Calculated properties

Compound  Symmetry  Case  Method  Remark  Result
H/Si(100)-(2×1) (1 ML, one H per dimer atom)  -  Cl atom (in Cl2P; bonded to P; one of 2 alike) of reacted PCl3 (split into Cl2P (on Si) and Cl (on Si)), θ = 0.85 nm⁻²  r²SCAN on r²SCAN+rVV10 geometries  other products may be lower  Bader charge of Cl (ground state) -0.54 e; Bader charge of Cl (with the core hole, counting its charge) 0.08 e; adsorbate's gain of Bader electrons with the core hole (which overstates the charge transfer) 0.29
amorphous InGaZnO4 of low density (5.24 g/cm³)  -  O atom (bonded to 2 In, 1 Ga and 1 Zn; 2.78 Å from the defect) at an O vacancy (charge +2; the missing O was bonded to 2 In and 2 Zn; nearest metals Zn at 2.3 Å, Zn at 3.1 Å, In at 3.1 Å and In at 3.2 Å)  DFT-r2SCAN  not checked against measurements; a learned potential made the glass; without the cell's charged background, about 0.2 eV higher per unit of positive charge; with the core hole its sign may differ  initial-state O 1s binding-energy shift (relative to its element's mean in the defect-free film) 1.14 eV; initial-state O 1s binding-energy shift (relative to the same atom without the defect) -0.01 eV
rutile cell of 16 TiO2 formula units in which tin replaces 1 of the titanium atoms  -  stress-free, space group Cm, the ideal rutile cell's axes a ≤ b  DFT-PBEsol  not checked against measurements; functionals disagree on whether it's polar; the cell is polar, so this may be a frozen ferroelectric's response; undoped rutile TiO2 comes out much too soft; includes local shifts around the defects  ionic polarization from formal charges 4.7 μC/cm²
gaseous Si3NH9 (SMILES [SiH3]N([SiH3])[SiH3])  -  from the crystal with space group P-1, 2 formula units per primitive cell  rev-vdW-DF2  -  dipole moment 0.00 D; lowest harmonic wavenumber 79 cm-1; mean Si-N bond length 1.745 Å
wurtzite AlN  -  N-site Si (SiN), charge +2, spin 3/2, about C3v symmetry, nucleus: Al with 4 N at 1.86 to 2.11 Å, 1 Si at 2.42 Å and 3 Al at 2.61 Å, 2.42 Å from the atom with the most spin  DD-PBE0 on HSE06 geometries  the isotropic part lacks core polarization  isotropic ²⁷Al hyperfine coupling a -14.7 MHz; axial ²⁷Al hyperfine coupling b (A∥ = a + 2b) 3.05 MHz
step in which adsorbed NbBr5 and adsorbed SiCl3 react to give adsorbed NbBr4 and adsorbed SiBrCl3 on Si-terminated NbSi2(10-12)  -  -  optB88-vdW//rev-vdW-DF2  the same calculation in rev-vdW-DF2 missed its lab check; further bonds break past the saddle  activation barrier from the separately adsorbed reactants 0.94 eV
formation of OH* and I* from HI* and O* on the Si-terminated PtSi (011) facet in the b < a < c cell setting  -  -  RPBE//rev-vdW-DF2  not checked against measurements; the surface itself rearranges  reaction energy (each species adsorbed separately) -2.47 eV
reaction 3 MoH2Cp2(g) + 1/2 Si2H6(g) → Mo3Si(s) + 6 CpH(g) + 3/2 H2(g)  -  -  r²SCAN+rVV10//rev-vdW-DF2  this method missed its lab check, putting depositions too far uphill  electronic reaction energy -0.56 eV; reaction free energy with each gas at 1 bar (200 °C) -3.43 eV; reaction free energy with each gas at 1 bar (300 °C) -4.06 eV; reaction free energy with each gas at 1 bar (400 °C) -4.67 eV
aqueous conversion of [InCl4(H2O)2]⁻ (distorted octahedral, singlet) to [InCl4(H2O)]⁻ (trigonal bipyramidal, singlet)  -  reaction balanced with liquid water  r²SCAN-D4/SMD//B3LYP-D4 with no outer waters  not checked against measurements  standard Gibbs energy change at 25 °C -0.4 kJ/mol
ZrO2 with an amorphous structure  -  reaction Zr-O + H2 → Zr-H + H-O of one molecule with one Zr-O bond, at the bond giving the lowest saddle point located  rev-vdW-DF2 on r²SCAN+rVV10 geometries  barely checked against measurements; a learned potential made the glass; probably about 0.2 eV too low, to judge by coupled cluster on molecules; the search is unsure in glasses with a metal; the attacked bond doesn't fully break; a higher saddle may lie on the way  activation barrier (from the molecule's lowest state beside the bond) 0.37 eV
anatase TiO2  I4_1/amd, No. 141  vacant Ti site (VTi), charge -3, spin 1/2, about C2v symmetry, nucleus: Ti with 6 O at 1.80 to 2.16 Å, 1.98 Å from the atom with the most spin, mean of 2 alike  DFT-HSE06  this charge is never the stable one  principal ⁴⁷Ti hyperfine value (smallest in size) 4.19 MHz; principal ⁴⁷Ti hyperfine value (middle in size) 4.57 MHz; principal ⁴⁷Ti hyperfine value (largest in size) 4.80 MHz; core-polarization part of the isotropic ⁴⁷Ti hyperfine coupling -1.47 MHz
phosphosilicate glass (PSG) with P:Si = 1:8 (Si32P4O74 model)  -  reaction P-O + HCl → P-Cl + H-O of one molecule with one P-O bond, one typical scissile bond of 1.57 Å, first coordination shell of the attacked P: 4 O, of the leaving O: 1 P and 1 Si subtending 134°  rev-vdW-DF2 on r²SCAN+rVV10 geometries  barely checked against measurements; the glass is a bond-switching model; probably about 0.2 eV too low, to judge by coupled cluster on molecules  transition-state energy (relative to the free gas and the empty glass) 2.02 eV; activation barrier (from the molecule's lowest state beside the bond) 2.41 eV
wurtzite-structure GaN containing 8.33 at.% calcium and 8.33 at.% hafnium relative to total cations  -  single-domain, fully relaxed Ga40Ca4Hf4N48 supercell, one special quasi-random structure  DFT (LDA)  the same calculation in r2SCAN+rVV10 missed its lab check  piezoelectric constant d33 5.9 pm/V; piezoelectric constant d31 -2.7 pm/V; piezoelectric constant d15 -4.3 pm/V; piezoelectric constant d33,f of a clamped film (along c) 3.90 pm/V
elementary step Si3H8* + Cl* → SiH3SiH2SiH2* + HCl* on Co/Si-terminated CoSi(100)  -  -  RPBE//rev-vdW-DF2  an adsorbate has partly split  activation barrier from the separately adsorbed reactants 1.20 eV
beta-SiC  -  Si-site Ge (GeSi), 1 × 10²⁰ neutral defects per cubic centimeter  r²SCAN + T-matrix and Boltzmann transport  this method missed its lab check; may not be converged in the phonon mesh  lattice thermal conductivity at 300 K (with only the defect's mass change) 269 W/(m K); lattice thermal conductivity at 300 K (with only the defect's force-constant change) 478 W/(m K)
NaCl-type MgO  -  I4/mmm film in (001) orientation, strained +1% along both in-plane directions  DFT (LDA)  not checked against measurements  strain energy relative to the stress-free cell 4.0 meV per formula unit; mean in-plane stress (positive if tensile) 3.5 GPa
clean W(110) surface  -  surface W atom (bonded to H and 10 W, and to C of the adsorbate; level with the adsorbate-free surface's top heavy atom; one of 4 alike) beside reacted HfCp2Me2 (split into C10H10Hf (on W) and 2 × CH3 (on W)), θ = 0.88 nm⁻²  RPBE ΔSCF on r²SCAN+rVV10 geometries  its lab check passed, but had no case like this; other products may be lower  core-level W 4f7/2 binding energy (from the Fermi level, calibrated to one measured line) 31.21 eV; core-level W 4f7/2 binding-energy shift (relative to the substrate's own line) -0.18 eV
HfSiO4 with an amorphous structure  -  one H2 molecule  PBE0-D3(BJ) on r²SCAN+rVV10 geometries  not checked against measurements; a learned potential made the glass; in some cells the top is approximate, as no saddle converged  barrier to permeation (highest point of the easiest path through the glass, relative to the free gas, median over 5 cells) 0.53 eV; barrier to diffusion (highest point of the easiest path through the glass, relative to the lowest site, median over 5 cells) 0.72 eV
dissociation of adsorbed CH into C* and H* on Mo(110)  -  -  rev-vdW-DF2  -  C-H distance in the transition state (breaking bond) 1.53 Å; magnitude of the transition state's imaginary frequency (rigid slab) 977 cm-1; net Bader charge on the adsorbate in the transition state -1.29 e; zero-point correction to the forward barrier -0.12 eV
beta-Ga2O3  -  Ga-site Mo (MoGa), charge +3, on the Ga site with 4 O at 1.84 to 1.87 Å, atom: Ga with 6 O at 1.88 to 2.34 Å, 3.6 Å from the defect  r²SCAN ΔSCF  such values missed their lab check, which had only other elements  core-level Ga 2p binding-energy shift (relative to the same site in the perfect crystal) 1.11 eV; core-level Ga 2p binding-energy shift (relative to the mean over Ga's sites in the perfect crystal) 1.07 eV; initial-state part of the Ga 2p shift (relative to the same site in the perfect crystal) 1.15 eV; final-state (screening) part of the Ga 2p shift (relative to the same site in the perfect crystal) -0.04 eV
diffusion of the Si self-interstitial along the (114)[1-10] symmetric tilt grain boundary in C11b MoSi2  -  -  DFT-PBEsol  not checked against measurements  segregation energy from the same defect in bulk MoSi2 (negative if bound) -3.79 eV
[AuCl3(H2O)] in aqueous solution  -  square planar, S = 0  ωB97M-V/SMD//B3LYP-D4 with no outer waters  -  intrinsic atomic orbital charge on Au 1.20 e; mean intrinsic atomic orbital charge per Cl ligand -0.47 e; intrinsic atomic orbital charge on the water ligand 0.22 e; intrinsic atomic orbital charge on the most positive H 0.458 e
amorphous SiO2 with 4.1 OH per nm²  -  reaction acetone → C3H6O* (in which the surface's O-Si bond parts), 1.45 nm² cell, gas at 10 Pa  transition-state theory on optB88-vdW//r²SCAN+rVV10  r2SCAN+rVV10 missed its lab check on sticking probabilities; one patch of a glass that a learned potential made; the slab has a lower form; with estimated vibrations  log10 of the net rate per site in s⁻¹, ignoring competing reactions (150 °C) -13.4; log10 of the net rate per site in s⁻¹, ignoring competing reactions (250 °C) -10.2; log10 of the net rate per site in s⁻¹, ignoring competing reactions (350 °C) -8.9; log10 of the net rate per site in s⁻¹, ignoring competing reactions (450 °C) -7.9
the second transition state in the aqueous cleavage of the Si-H bond of Si(GeH3)3-H (a cluster model of SiGe) by OH⁻  -  3 further explicit waters, etchant at 1 mol/L, associative path; at this point: Si-H breaks  ωB97M-V/SMD//B3LYP-D4  -  Si-H Wiberg bond order (bond to the leaving group) 0.17; intrinsic atomic orbital charge on the central Si 0.61 e; intrinsic atomic orbital charge on the leaving H -0.46 e
threefold-coordinated C atom on a top-layer Si site (three C neighbors, one dangling bond) near the polar 4H-SiC/SiO2 interface in model 4  -  0.9 Å into the 4H-SiC from interface 1, the Si face, (0001), of 4H-SiC against SiO2, total charge 0, reaction: C-H → bare C + H in a nearby bond  DFT-r2SCAN  one path at one site in one model; the products have a lower arrangement; the same calculation in HSE06 missed its lab check  reverse barrier 1.04 eV; reaction energy (final less initial state) 3.53 eV
gas-phase reaction Zr(NH2)2(NMe2)2 → Zr(NH2)(NMe2)2 + NH2  -  -  a collision-limit estimate on r²SCAN-D4//PBE0-D3(BJ)  not checked against measurements  log10 of an upper bound on the high-pressure rate constant in s⁻¹ (200 °C) -25.4; log10 of an upper bound on the high-pressure rate constant in s⁻¹ (300 °C) -17.9; log10 of an upper bound on the high-pressure rate constant in s⁻¹ (400 °C) -12.7
gaseous PbBr2  -  name: lead dibromide  PBE0-D3(BJ)//ωB97X-D3(BJ)  not checked against measurements  vertical ionization energy 9.60 eV; adiabatic ionization energy 9.23 eV; vertical electron affinity 1.59 eV; adiabatic electron affinity 1.84 eV; anion vertical detachment energy 1.96 eV
gas-phase AlH2(OH2) fragmentation yielding AlH2 and H2O  -  -  ωB97M-V//ωB97X-D3(BJ)  not checked against measurements  bond dissociation energy at 0 K 0.59 eV
gas-phase reaction Ba(OiPr)2 → Ba(OH)(OiPr) + propene  -  -  transition-state theory on ωB97M-V//PBE0-D3(BJ)  not checked against measurements  log10 of the high-pressure rate constant in s⁻¹ (200 °C) -14.6; log10 of the high-pressure rate constant in s⁻¹ (300 °C) -9.6; log10 of the high-pressure rate constant in s⁻¹ (400 °C) -6.2
Mg3Pd  P6_3/mmc, No. 194  DFT-r2SCAN optimised crystal structure  DFT-HSE06  -  mean Fermi velocity 10.4 ×10⁵ m/s
interstitial hydrogen in amorphous indium gallium oxide (In:Ga = 3:1)  -  charge -1, H coordinated to In at 1.70 Å, nearest-neighbour O of H at 2.53 Å  DFT-r2SCAN  a learned potential made the glass; this method's wavenumbers just missed their lab check  highest harmonic wavenumber of H 1829 cm-1; Bader charge of H -0.30 e
bare NiAl(110) surface  -  O atom (bonded to C and Ti) of intact adsorbed Ti(OMe)4, θ = 1.08 nm⁻²  r²SCAN+rVV10  -  bond length O-C 1.41 Å; bond length O-Ti 1.81 Å; height above the adsorbate-free surface's top heavy atom 3.3 Å